atomic Sc adsorbed on Al/Sc-terminated Al3Sc(111) precovered with 13.8 Al per nm², A = 1.16 nm²
functional: r2SCAN+rVV10//rev-vdW-DF2
remark: the same calculation in rev-vdW-DF2 missed its lab check on clean surfaces
formation energy relative to Sc(s): 0.80 eV
change in adsorbate binding energy from the clean surface (positive = weakened, negative = strengthened): 0.40 eV

WF adsorbed on W(110)
functional: RPBE//rev-vdW-DF2
remark: the same calculation in rev-vdW-DF2 missed its lab check
formation energy, ΔE_form, using solid W, HF gas and H2 gas as references: -0.51 eV